Simulation summary

Y6Al2Sn (space group Immm) by r2SCAN => states at the Fermi level per eV per atom of its element (Y 4d) 0.82, states at the Fermi level per eV per atom of its element (Al 3p) 0.25, states at the Fermi level per eV per atom of its element (Sn 5s) 0.014, states at the Fermi level per eV per atom of its element (Sn 5p) 0.11
N₂S₃O₂ (space group C2/c) by r2SCAN+rVV10 => energy of formation -0.16 eV per atom
La17Al4Si9N33 (space group F-43m) by r2SCAN => bulk modulus 146 GPa
In₃Cu₂ (space group P-3m1) by r2SCAN => volume 19.3 Å³ per atom
TcTl₂I₄Br₂ (space group C2/m) by r2SCAN+rVV10 => electrons per atom (filled shells, Tl 6s) 2.0, band centre from the valence band top (filled shells, Tl 6s) -4.14 eV, electrons per atom (filled shells, Tl 6p) 0.9, electrons per atom (filled shells, Tc 4d) 5.5, band centre from the valence band top (filled shells, Tc 4d) -2.85 eV, electrons per atom (filled shells, I 5p) 5.2
NiP2TeO8 (space group P21/m) by r2SCAN+U => energy of formation -1.92 eV per atom
Mo₃ScK₃O₁₂ (space group Pca2₁) by r2SCAN => electrons per atom (filled shells, K 3p) 6.0, band centre from the valence band top (filled shells, K 3p) -10.70 eV, electrons per atom (filled shells, Sc 3d) 1.1, band centre from the valence band top (filled shells, Sc 3d) -2.44 eV, electrons per atom (filled shells, Mo 4d) 3.4, band centre from the valence band top (filled shells, Mo 4d) -3.26 eV
C₁₆H₁₄BaO₈ (space group C2/c) by r2SCAN+rVV10 => nearest neighbours (H–O) 0.97 Å, nearest neighbours (H–C) 1.08 Å, nearest neighbours (C–O) 1.22 Å, nearest neighbours (C–C) 1.39 Å, nearest neighbours (Ba–O) 2.71 Å
La3O4At (space group P4/mmm) by r2SCAN => mean electron mass 1.30 electron masses
CuBaSb₃ (space group Cmcm) by r2SCAN+rVV10 => electrons per atom (filled shells, Sb 5p) 3.7, band centre from the Fermi level (filled shells, Sb 5p) -3.04 eV
ReCsBr₄ (space group Pbca) by r2SCAN+rVV10 => elastic constant (C11) 13.6 GPa, elastic constant (C12) 10.4 GPa, elastic constant (C13) 9.1 GPa, elastic constant (C22) 19.5 GPa, elastic constant (C23) 5.3 GPa, elastic constant (C33) 21.9 GPa
MgLa₂N (space group Imma) by r2SCAN+rVV10 => electrons per atom (filled shells, La 5d) 1.9, band centre from the Fermi level (filled shells, La 5d) -1.80 eV, electrons per atom (filled shells, La 4f) 0.2, band centre from the Fermi level (filled shells, La 4f) -2.16 eV, electrons per atom (filled shells, N 2p) 3.8, band centre from the Fermi level (filled shells, N 2p) -2.98 eV
C₁₀H₉ClN₂O₆ (space group P-1) by r2SCAN+rVV10 => hole mass (along a) 1.8 m_e
Bi₂ZnLa (space group I4/mmm) by r2SCAN+rVV10 => colour CIELAB (L*) 80, colour CIELAB (a*) -2, colour CIELAB (b*) -1, colour CIELAB (C*) 3
VF₃·2H₂O (space group P2₁/c) by r2SCAN+U+rVV10 => calculated least direct gap 1.78 eV
Mn2Fe4Ga2C (space group P4/mmm) by r2SCAN => volume 12.1 Å³ per atom
TaCsOCl₄ (space group C2) by r2SCAN+rVV10 shifted to the HSE06 gap => onset of direct absorption at 1 per μm 4.40 eV, calculated onset above band gap 0.15 eV, onset of direct absorption at 10 per μm 4.47 eV, direct absorption at 589 nm 0.00 per μm, efficiency of an ideal solar cell 0.5 μm thick by direct absorption 0.0 %
Sc₄SeS₂ (space group R-3m) by HSE06 => calculated band gap 0.00 eV
Co₃Nb (space group R-3m) by r2SCAN => states at the Fermi level 0.69 per eV per atom
Sn₂AgRhLa (space group P4/nmm) by r2SCAN => mean Bader basin volume (La) 23.7 Å³, mean Bader basin volume (Rh) 23.1 Å³, mean Bader basin volume (Ag) 22.6 Å³, mean Bader basin volume (Sn) 23.3 Å³
Co5RhIr4 (space group P-1) by r2SCAN => bulk modulus 252 GPa
BiY₆Sb₂Se₃ (space group C2/m) by r2SCAN+rVV10 => volume 26.8 Å³ per atom
Ir₂V₂Y (space group I4/mmm) by r2SCAN => largest spin moment within a sphere 0.63 μB
FeSe₂O₆ (space group P2₁/c) by r2SCAN+U shifted to the HSE06 gap => refractive index at long wavelengths 2.51, electronic permittivity 6.31, refractive index at 589 nm 2.30, birefringence at long wavelengths 0.287, birefringence at 589 nm 1.129, onset of direct absorption at 1 per μm 1.38 eV